1. Cu<sub>9</sub>SbAs<sub>2</sub>S<sub>12</sub> [I-42m]: DFT-r2SCAN Cu-projected mean phonon frequency 119 cm^-1, Sb-projected mean phonon frequency 142 cm^-1, As-projected mean phonon frequency 188 cm^-1, S-projected mean phonon frequency 254 cm^-1
2. NaAlP<sub>2</sub>S<sub>6</sub> [Fdd2]: DFT-r2SCAN Na-projected mean phonon frequency 142 cm^-1, Al-projected mean phonon frequency 270 cm^-1, P-projected mean phonon frequency 416 cm^-1, S-projected mean phonon frequency 249 cm^-1
3. actinium osmium oxide (Ac<sub>6</sub>OsO<sub>12</sub>) [R-3]: DFT-r2SCAN Ac-projected mean phonon frequency 106 cm^-1, Os-projected mean phonon frequency 182 cm^-1, O-projected mean phonon frequency 356 cm^-1
4. SrB<sub>4</sub>S<sub>7</sub> [Pmn2<sub>1</sub>]: DFT-r2SCAN Sr-projected mean phonon frequency 87 cm^-1, B-projected mean phonon frequency 594 cm^-1, S-projected mean phonon frequency 306 cm^-1
5. Ca5N2S2 [C2/m]: DFT-r2SCAN Ca-projected mean phonon frequency 197 cm^-1, N-projected mean phonon frequency 362 cm^-1, S-projected mean phonon frequency 213 cm^-1
6. NiC2O4 [P21/c]: r2SCAN+U Ni-projected mean phonon frequency 209 cm^-1, C-projected mean phonon frequency 986 cm^-1, O-projected mean phonon frequency 553 cm^-1
7. Ca<sub>2</sub>Si<sub>5</sub>N<sub>8</sub> [Cc]: DFT-r2SCAN Ca-projected mean phonon frequency 200 cm^-1, Si-projected mean phonon frequency 536 cm^-1, N-projected mean phonon frequency 629 cm^-1
8. lithium uranium molybdenum oxide (Li<sub>2</sub>UMo<sub>2</sub>O<sub>10</sub>) [P-1]: DFT-r2SCAN Li-projected mean phonon frequency 321 cm^-1, U-projected mean phonon frequency 143 cm^-1, Mo-projected mean phonon frequency 293 cm^-1, O-projected mean phonon frequency 418 cm^-1
9. Mg(H<sub>2</sub>PO<sub>4</sub>)<sub>2</sub>·2H<sub>2</sub>O [P2<sub>1</sub>/c]: r2SCAN+rVV10 Mg-projected mean phonon frequency 311 cm^-1, H-projected mean phonon frequency 1650 cm^-1, P-projected mean phonon frequency 638 cm^-1, O-projected mean phonon frequency 494 cm^-1
10. antiferroelectric NaCN [Pmmn]: DFT-r2SCAN Na-projected mean phonon frequency 158 cm^-1, C-projected mean phonon frequency 530 cm^-1, N-projected mean phonon frequency 472 cm^-1
11. Zn2PdO4 [Imma]: DFT-r2SCAN average phonon frequency 354 cm^-1, Θ<sub>D</sub> from the first moment of the phonon DOS 679 K, maximum phonon gap 0 cm^-1, phonon zero-point energy E<sub>ZP</sub> 65.9 meV/atom, mass-specific isochoric heat capacity at 298 K 0.445 J/(g K)
12. ordered In<sub>0.5</sub>Al<sub>0.5</sub>S [C2/m]: r2SCAN+rVV10 In-projected mean phonon frequency 57 cm^-1, Al-projected mean phonon frequency 326 cm^-1, S-projected mean phonon frequency 234 cm^-1